Calculated properties

| Compound | Space group | System | Functional | Remark | Result | experimental value |
|---|---|---|---|---|---|---|
| tetragonal AgBa8F8Li3Na4Te8 | P-42m | K_Ba | the study of a defect (r2SCAN+rVV10, against HSE06's band edges, with one trapped carrier's self-interaction removed) | - | formation energy of the defect with the Fermi level at mid-gap, under growth conditions that favour it -0.31 eV | - |
| (0 1 0) orthorhombic Ba3NiZn2 surface | Cmcm | without spin polarization | DFT (r2SCAN) | - | γ_surf 0.22 J/m² | - |
| (0 1 0) orthorhombic ClPZn2 surface | Pna21 | - | DFT (r2SCAN) | - | γ_surf 0.38 J/m² | - |
| (1 0 0) tetragonal ordered In0.5Al0.5As surface | P-4m2 | - | DFT (r2SCAN) | - | γ_surf 0.69 J/m² | - |
| (1 1 2) tetragonal AuPdSi2Th surface | I-4m2 | sites: 2 | RPA, on RPBE's structures | - | CO adsorption energy E_ads calculated within the random-phase approximation (RPA) -0.56 eV | - |
| monoclinic Ge16OsRh31 | Pm | - | DFT (r2SCAN) | - | volumetric mass density 11.20 g/cc; E_hull (compound itself excluded from the hull) 62 meV/atom; cohesive energy 5.38 eV per atom; D(EF) 0.75 per eV per atom | - |
| LaBiIn2O6 | Pmn21 | - | evGW0 from r2SCAN | - | evGW0 direct band gap 4.47 eV | - |
| hexagonal CoPt2 | P63mc | - | DFT (PBEsol) | - | incompressibility 260 GPa | - |
| (11-22) hexagonal MgMo3N4 surface | P63mc | - | DFT (PBEsol) | - | γ_surf 2.28 J/m² | - |
| 1T-GeS2 | - | - | r2SCAN+D4 | - | sliding energy barrier 1.72 meV/Å²; energy barrier for interlayer sliding at the more resistant gap if two exist 1.72 meV/Å² | - |
| (11-22) hexagonal LaSi2 surface | P6/mmm | - | DFT (r2SCAN) | - | vacuum work function 3.55 eV | - |
| HgBe3Te4 | P-43m | - | r2SCAN+rVV10 | - | magnetization M 0.00 μ_B/atom | - |
| monoclinic O54Pb18PdTi12Zr5 | Pm | - | hybrid DFT (HSE06) | - | theoretical SOC-corrected band gap 2.41 eV | - |
| rhombohedral BaHf2N4Sc | R-3m | - | DFT (r2SCAN) | - | formation enthalpy -1.79 eV per atom | - |
| KSc3Zr2S6 | R-3m | - | DFT (r2SCAN) | - | volume per atom 19.3 Å³ per atom | - |
| MgFe2Ir4Be | I41/amd | neutral Fe vacancy, Fe-rich | DFT (r2SCAN) | - | ΔEf 3.17 eV | - |
| cubic Pb7SnTe8 | Fm-3m | neutral V_Te | r2SCAN+rVV10 | - | total magnetic moment change ΔM upon vacancy formation 0.00 μB | - |
| (0 0 1) orthorhombic BCo4Ge surface | Pnma | - | DFT (r2SCAN) | on (001), next to Co | DFT-r2SCAN reaction barrier for NH3 dissociation from the adsorbed molecular precursor 1.23 eV; Ea(NH3(g) dissociative adsorption, r2SCAN) 0.33 eV; r2SCAN dissociative adsorption energy of NH3 (adjacent fragments) -1.12 eV; r2SCAN transition-state energy for NH3 dissociation 0.33 eV | - |
| LuMn26Co27 | Pm-3m | - | DFT (r2SCAN) | - | formation enthalpy -0.09 eV per atom | - |
| triclinic BiK8O32Sr8V7 | P1 | - | DFT (r2SCAN) | - | E_hull (compound itself excluded from the hull) 27 meV/atom | - |
| triclinic CaH4O8P2 | P-1 | - | DFT (r2SCAN) | - | formation enthalpy -2.08 eV per atom | formation enthalpy -744.4 kcal/mol (298 K, precipitate) |
| tetragonal BaCuGa | P4/nmm | - | DFT (r2SCAN) | - | volume per atom 29.6 Å³ per atom | - |
| cubic As4O6 | I-43m | - | r2SCAN+rVV10 | - | volumetric mass density 3.45 g/cc; E_hull (compound itself excluded from the hull) 86 meV/atom; cohesive energy 4.15 eV per atom | As4O6 (cubic, Fd-3m): density 3.874 g/cm³; As4O6 (phase not stated): cohesive energy 4.16 eV per atom (heats of formation) |
| triclinic Cu2O11Ti5 | P-1 | - | hybrid DFT (HSE06) | - | theoretical energy gap 2.30 eV | - |